DFT results

## Mo7Nb (P4/mmm, tetragonal), W replacing Nb, on 1 of 4 sublattice sites
r²SCAN results
cell parameter a: 4.473 Å
lattice parameter c: 6.329 Å
⟨d⟩ from the doped site to its 8 NNs: 2.731 Å
relative change in volume per atom: -0.292 %

## Al2La2SrGe4 (Cm, monoclinic)
r²SCAN results
ΔE_f: -0.66 eV atom⁻¹